{"formula": "AlPSSi", "sg": "P3m1, No. 156", "case": "two-dimensional structure, 2L", "xc": "r2SCAN+D3(BJ)", "remark": "doubtful", "ionization energy [eV]": 6.42}
{"formula": "I2S2Ti", "sg": "C2/m, No. 12", "xc": "r2SCAN+D3(BJ)", "mean atomic volume [Å^3/atom]": 28.9}
{"formula": "N5Zr4", "case": "thin film exposing the (100) face, ≈11 Å thick, N → O substitution at the outermost N sites", "xc": "PBEsol", "mean density of states in a window of roughly ±0.2 eV centred on EF [states/eV per atom]": 0.216}
{"formula": "(11-20) Ag2Al4Ga surface", "sg": "R-3m, No. 166", "case": "6.0-Å-thick slab", "xc": "PBEsol", "surface energy per unit area [J m-2]": 0.96}
{"formula": "3R-gallium selenide", "case": "Re at the Se position (site 2 of 2), 1 of 14 replaced", "xc": "vdW-DF-cx", "remark": "doubtful: differences from other cells or methods may come from unequal k-meshes, smearings or other settings", "largest local magnetic moment (spin contribution) [Bohr magnetons]": 2.545}
{"formula": "(11-20) AgCu2Ni surface", "sg": "R3m, No. 160", "case": "7.9-Å-thick slab", "xc": "LDA", "mean density of states in a window of roughly ±0.2 eV centred on EF [states/eV per atom]": 0.657, "spin polarisation in the vicinity of the Fermi level [%]": -28.79, "largest local magnetic moment (spin contribution) [Bohr magnetons]": 0.405}
{"formula": "(11-20) FeGe2Y surface", "sg": "R-3m, No. 166", "case": "6.0-Å-thick slab", "xc": "HSE06", "remark": "not the ground state; doubtful: it includes the strain energy of another functional's geometry", "surface energy per unit area [J m-2]": 0.86}
{"formula": "MnO6RaTe", "sg": "P312, No. 149", "case": "neutral argon at an interstitial site (Ar_{i}), 27-atom simulation cell", "xc": "PBEsol+U", "total spin magnetic moment of the cell [Bohr magnetons]": 9.001, "largest local magnetic moment (spin contribution) [Bohr magnetons]": 3.050}